Computed values

DD-r2SCAN gives the vacancy–Sc complex (v_Ga–Sc_Ga) in gallium nitride (GaN) (ground-state structure at each charge state q) (remark: the spin is unsure; not checked against measurements) an Ω_rel at q = 0 of 9.0 Å^3, a biaxial strain coefficient of the formation energy, (001) plane, tensile strain positive, charge state q = 0 of -230 meV/%, a strain derivative of the defect formation energy for uniaxial stress along [100] (tensile strain positive), charge state 0, minimum over defect orientations of -79 meV/% and a dE_f/dε for uniaxial stress ∥ [100] (ε > 0 in tension, q = 0, max. over orientations) of -76 meV/%.
DD-r2SCAN gives the Sc–C complex (Sc_Si–C_Si) in 4H-silicon carbide (P63mc, hexagonal) (ground-state structure at each charge state q) (remark: not checked against measurements) a relaxation volume in charge state -1 with the Fermi level at the valence band maximum of -0.1 Å^3, a relaxation volume in charge state -1 with the Fermi level at the conduction band minimum of -0.6 Å^3, a strain derivative of the defect formation energy, dE_f/dε, for biaxial tension in the (001) plane, q = -1, EF at the VBM of -31 meV/%, a strain derivative of the defect formation energy for uniaxial stress along [100] (tensile strain positive), charge state -1, EF at the VBM, minimum over defect orientations of -48 meV/% and a formation energy change per unit tensile strain under [100] uniaxial stress, highest value over orientations, q = -1, EF at the valence band maximum of 12 meV/%.
DD-r2SCAN gives Be on B's site next to C on N's site in BN (F-43m) (in its lowest form at each charge) (remark: the pair may not be bound; not checked against measurements) a relaxation volume in charge state -2 with the Fermi level at the valence band maximum of 5.5 Å^3, a relaxation volume in charge state -2 with the Fermi level at the conduction band minimum of 4.2 Å^3, a strain derivative of the defect formation energy, dE_f/dε, for biaxial tension in the (001) plane, q = -2, EF at the VBM of -219 meV/% and a rate of change of formation energy with axial tensile strain, stress applied along [110] only, charge -2, electron chemical potential at the valence band maximum of -111 meV/%.
hybrid DFT (HSE06) predicts that the Hf–Hf complex (Hf_Si–Hf_Si) in alpha-quartz silica (ground-state structure at each charge state q) (remark: depends on the cell's size; not checked against measurements) has a relaxation volume in charge state +1 with the Fermi level at the valence band maximum of 18.6 Å^3 and a relaxation volume in charge state +1 with the Fermi level at the conduction band minimum of 35.4 Å^3.
DFT (r2SCAN) gives the Ga–C complex (Ga_Al–C_O) in alpha-alumina (ground-state structure at each charge state q) (remark: not checked against measurements) an Ω_rel at q = 0 of 8.2 Å^3.
DD-r2SCAN gives a Nb-for-Ga substitution (Nb_Ga) in CuAu-type In0.5Ga0.5As (alloy with ordered site occupancies, energetically preferred defect structure taken separately for each charge) (remark: not checked against measurements) a relaxation volume in charge state +1 with the Fermi level at the valence band maximum of 8.7 Å^3, a relaxation volume in charge state +1 with the Fermi level at the conduction band minimum of 24.6 Å^3, a strain derivative of the defect formation energy, dE_f/dε, for biaxial tension in the (001) plane, q = +1, EF at the VBM of -92 meV/% and a uniaxial-stress strain coefficient of the formation energy along [100], indexed in the tetragonal cell, tensile strain positive, q = +1, Fermi energy at the valence-band edge of -45 meV/%.
DFT (r2SCAN) predicts that the H–Sc complex (H_i–Sc_Hf) in orthorhombic hafnium oxide (HfO2) (Pca21, orthorhombic) (ground-state structure at each charge state q) (remark: not checked against measurements) has an Ω_rel at q = 0 of 1.7 Å^3, a biaxial strain coefficient of the formation energy, (001) plane, tensile strain positive, charge state q = 0 of -17 meV/% and a strain derivative of the defect formation energy under uniaxial tension along [100], charge state 0 of -5 meV/%.
DFT (r2SCAN) predicts that an As interstitial defect (As_i) in cubic diamond (carbon) (in the most stable geometry along its diffusion pathway) (remark: a rival form or path lies close; this method missed its lab check) has a relaxation volume in charge state -1 with the Fermi level at the valence band maximum of 22.8 Å^3 and a relaxation volume in charge state -1 with the Fermi level at the conduction band minimum of 22.0 Å^3.
DD-r2SCAN predicts that the Ge–Ca complex (Ge_Ga–Ca_Ga) in β-gallium oxide (C2/m, monoclinic) (ground-state structure at each charge state q) (remark: not checked against measurements) has an Ω_rel at q = 0 of 11.2 Å^3, a biaxial strain coefficient of the formation energy, (001) plane, tensile strain positive, charge state q = 0 of -224 meV/% and a strain derivative of the defect formation energy under uniaxial tension along [100], charge state 0 of -50 meV/%.
DFT (r2SCAN) predicts that a Hf interstitial defect (Hf_i) in indium phosphide (InP) (in the most stable geometry along its diffusion pathway) (remark: this method missed its lab check) has a relaxation volume in charge state +4 with the Fermi level at the valence band maximum of 37.9 Å^3 and a relaxation volume in charge state +4 with the Fermi level at the conduction band minimum of 92.7 Å^3.
hybrid DFT (HSE06) predicts that a Ca interstitial defect (Ca_i) in rutile germanium dioxide (P42/mnm, tetragonal) (in the most stable geometry along its diffusion pathway) (remark: a rival form or path lies close; not checked against measurements) has a relaxation volume in charge state +2 with the Fermi level at the valence band maximum of 25.6 Å^3 and a relaxation volume in charge state +2 with the Fermi level at the conduction band minimum of 42.5 Å^3.
DFT (r2SCAN) gives a Ru interstitial defect (Ru_i) in aluminum arsenide (AlAs) (in the most stable geometry along its diffusion pathway) (remark: not checked against measurements) an Ω_rel at q = 0 of 6.2 Å^3.
DFT (r2SCAN) predicts that the F–Ga complex (F_i–Ga_Zr) in monoclinic zirconia (P21/c, monoclinic) (ground-state structure at each charge state q) (remark: not checked against measurements) has a relaxation volume in charge state -2 with the Fermi level at the valence band maximum of -1.6 Å^3, a relaxation volume in charge state -2 with the Fermi level at the conduction band minimum of -1.9 Å^3, a strain derivative of the defect formation energy, dE_f/dε, for biaxial tension in the (001) plane, q = -2, EF at the VBM of 95 meV/% and a rate of change of formation energy with axial tensile strain, stress applied along [100] only, charge -2, electron chemical potential at the valence band maximum of 41 meV/%.
DFT (r2SCAN) predicts that the vacancy–C complex (v_Al–C_i) in orthorhombic Al6Re (Cmcm, orthorhombic) (Al vacancy, Wyckoff position 8g) has an Ω_rel (supercell size: 224 sites) of 3.9 Å^3, a distance from the point-defect atom to the closest rhenium atom of 1.97 Å and a separation between the C defect and the vacancy center of 2.03 Å.
DFT (r2SCAN) gives interstitial C next to a vacancy of Zr in Al3Zr (I4/mmm) (D023 structure) (remark: another form has nearly the same energy) an Ω_rel (supercell size: 200 sites) of -2.2 Å^3, a distance from the point-defect atom to the closest aluminum atom of 1.96 Å, a separation between the C defect and the vacancy center of 1.83 Å and a net atomic charge of the C defect atom from Bader analysis of -3.10 e.
DD-r2SCAN predicts that Ga on As's site next to interstitial H in zinc-blende GaAs (F-43m) (in its lowest form at each charge) has a relaxation volume in charge state -1 with the Fermi level at the valence band maximum of 10.9 Å^3, a relaxation volume in charge state -1 with the Fermi level at the conduction band minimum of -7.2 Å^3, a lowest (most negative or least positive) strain derivative of the formation energy among defect orientations, (001) biaxial tension, charge state -1, Fermi level at the valence band maximum of -63 meV/%, a largest (most positive) strain derivative of the formation energy among defect orientations, (001) biaxial tension, charge state -1, Fermi level at the valence band maximum of -56 meV/%, a strain derivative of the defect formation energy for uniaxial stress along [110] (tensile strain positive), charge state -1, EF at the VBM, minimum over defect orientations of -34 meV/% and a formation energy change per unit tensile strain under [110] uniaxial stress, highest value over orientations, q = -1, EF at the valence band maximum of -24 meV/%.
DFT (r2SCAN) predicts that the H–La complex (H_i–La_Zr) in ordered Hf0.5Zr0.5O2 (Pc, monoclinic) (alloy with ordered site occupancies, energetically preferred defect structure taken separately for each charge) (remark: not checked against measurements) has an Ω_rel at q = 0 of 14.4 Å^3, a biaxial strain coefficient of the formation energy, (001) plane, tensile strain positive, charge state q = 0 of -271 meV/% and a strain derivative of the defect formation energy under uniaxial tension along [100], charge state 0 of -77 meV/%.
DFT (r2SCAN) predicts that a S-vacancy complex (v_Si–S_Si) in silicon (Si) (ground-state structure at each charge state q) has a relaxation volume in charge state +1 with the Fermi level at the valence band maximum of -14.2 Å^3, a relaxation volume in charge state +1 with the Fermi level at the conduction band minimum of -17.0 Å^3, a lowest (most negative or least positive) strain derivative of the formation energy among defect orientations, (001) biaxial tension, charge state +1, Fermi level at the valence band maximum of 62 meV/%, a largest (most positive) strain derivative of the formation energy among defect orientations, (001) biaxial tension, charge state +1, Fermi level at the valence band maximum of 202 meV/%, a strain derivative of the defect formation energy for uniaxial stress along [110] (tensile strain positive), charge state +1, EF at the VBM, minimum over defect orientations of -18 meV/% and a formation energy change per unit tensile strain under [110] uniaxial stress, highest value over orientations, q = +1, EF at the valence band maximum of 207 meV/%.
DFT (r2SCAN) predicts that Ca on Al's site next to a vacancy of N in wurtzite AlN (P63mc) (in its lowest form at each charge) (remark: not checked against measurements) has a relaxation volume in charge state +1 with the Fermi level at the valence band maximum of 11.3 Å^3, a relaxation volume in charge state +1 with the Fermi level at the conduction band minimum of 18.0 Å^3, a strain derivative of the defect formation energy, dE_f/dε, for biaxial tension in the (001) plane, q = +1, EF at the VBM of -196 meV/%, a strain derivative of the defect formation energy for uniaxial stress along [100] (tensile strain positive), charge state +1, EF at the VBM, minimum over defect orientations of -81 meV/% and a formation energy change per unit tensile strain under [100] uniaxial stress, highest value over orientations, q = +1, EF at the valence band maximum of -49 meV/%.
hybrid DFT (HSE06) gives the Ti–C complex (Ti_Si–C_Si) in beta-silicon nitride (P63/m, hexagonal) (ground-state structure at each charge state q) (remark: not checked against measurements) a relaxation volume in charge state -1 with the Fermi level at the valence band maximum of 2.5 Å^3 and a relaxation volume in charge state -1 with the Fermi level at the conduction band minimum of 0.3 Å^3.